First-principles data

Q: What does transition-state theory on r2SCAN+rVV10 give for the reaction SiMe2(nBu)(NMe2) → C8H20NSi* + H* (by C-H scission, with the H going to the surface's N; SiMe2(nBu)(NMe2) = butyl(dimethylamino)dimethylsilane) on clean TiN (100) facet (1.16 nm² cell, gas at 10 Pa) (remark: this method missed its lab check on sticking probabilities; crowded by its periodic images; with estimated vibrations)?
A: The log10 of the frequency factor for reaction of the adsorbed molecule in s⁻¹ at 250 °C is 12.3 and the common logarithm of the forward reaction rate coefficient (per second, from the adsorbed state) at 250 °C is 2.5.

Q: What does transition-state theory on optB88-vdW//r2SCAN+rVV10 (no better than guessing on published processes) give for the initial uptake of Hf(NO3)4 with no inhibitor on bare Ru(0001) versus amorphous HfO2 with 6.7 OH per nm² (precursor at 10 Pa) (remark: r2SCAN+rVV10 missed its lab check on sticking probabilities; first steps on ideal surfaces, not a film's selectivity; one patch of a glass that a learned potential made; this approach missed its lab check on selectivity; uptake on HfO2 may be too high; uptake on Ru(0001) may be too high)?
A: The lg of the substrate-to-substrate uptake rate ratio, Ru(0001) divided by HfO₂, T = 150 °C is 0.0, the lg of the substrate-to-substrate uptake rate ratio, Ru(0001) divided by HfO₂, T = 250 °C is 0.0 and the lg of the substrate-to-substrate uptake rate ratio, Ru(0001) divided by HfO₂, T = 350 °C is 0.0.

Q: What does ωB97M-V/SMD//B3LYP-D4 give for Si-N bond breaking by F⁻(aq) in SiCN modeled as a Si(NH₂)₃-N(CH₃)₂ cluster (3 further explicit waters, etchant at 1 mol/L, associative path) (remark: this method missed its lab check)?
A: The electronic energy of the reactant complex relative to the isolated reactants is -47.9 kJ mol⁻¹, the electronic energy of TS1 (Si–F bond formation) relative to the isolated reactants is -6.3 kJ mol⁻¹, the relative electronic energy of the first intermediate (adduct, separated reactants = 0) is -29.2 kJ mol⁻¹, the ΔE_elec of the H-transfer transition state TS2 vs. separated reactants is -19.8 kJ mol⁻¹, the E_elec rel. to isolated reactants (2nd intermediate, adduct) is -48.0 kJ mol⁻¹ and the electronic energy of the silicon–nitrogen bond cleavage transition state (TS3) referenced to the infinitely separated reactants is -16.9 kJ mol⁻¹.

Q: What does HSE06 on r2SCAN geometries give for a Zn atom (bonded to 4 O; 3.05 Å from the defect) at interstitial H (charge +1; as a hydroxyl; nearest metals Zn at 2.3 Å, In at 2.7 Å, In at 2.7 Å, In at 2.8 Å and Zn at 3.0 Å) in a-InGaZnO₄ (cooling rate 3 K/ps) (remark: such values missed their lab check; a learned potential made the glass)?
A: The electric quadrupole interaction constant C_Q(⁶⁷Zn) is 28.9 MHz.

Task: estimate the r2SCAN+rVV10 result for wurtzite Al0.67Sc0.33N with Ga on 25% of the cation sites (stress-free, one quasi-random Al20Sc16Ga12N48 cell, single domain) (remark: not checked against measurements).
Answer: piezoelectric coefficient e33 2.21 C m⁻², piezoelectric coefficient e31 -0.68 C m⁻², piezoelectric coefficient e15 -0.26 C m⁻² and e31,f -1.99 C m⁻²

Q: What does HSE06 on r2SCAN geometries give for an In atom (bonded to 5 O; 2.96 Å from the defect) at an O vacancy holding one H (charge +1; as H on metal; the missing O was bonded to 4 In; nearest metals In at 2.0 Å, In at 2.5 Å, In at 2.6 Å, In at 3.0 Å and In at 3.7 Å) in amorphous In2O3 (remark: such values missed their lab check, which had only other elements; a learned potential made the glass)?
A: The ¹¹⁵In quadrupole coupling C_Q (eQV_zz/h) is 321 MHz.

Q: What does harmonic transition-state theory on rev-vdW-DF2 give for the reaction Cu(hfac)(vtms)* → Cu(hfac)* + vtms* on Al-terminated θ-CuAl2(001) precovered with 5.5 CH3 per nm² (1.83 nm² cell, hfac: hexafluoroacetylacetonate, vtms: vinyltrimethylsilane, SiC5H12) (remark: this method missed its lab check on clean surfaces' barriers; the surface itself rearranges; the layer rearranges into a higher form than its reference, and a lower one may exist; it may split as it lands; the saddle has no imaginary mode on a rigid slab; may be too fast, as any rise to the separated fragments isn't counted; further bonds break past the saddle)?
A: The log10 kf(200 °C) in s⁻¹ is 2.1, the log10 kf(300 °C) in s⁻¹ is 4.2 and the log10 kf(400 °C) in s⁻¹ is 5.7.

Q: What does RPBE//rev-vdW-DF2 give for the Langmuir–Hinshelwood step H₂* + Br* → HBr* + H* on the (110) surface of Mo precovered with 6.2 Br per nm² (1.12 nm² cell) (remark: not checked against measurements)?
A: The ΔE of reaction with adsorbates at infinite separation is 1.19 eV.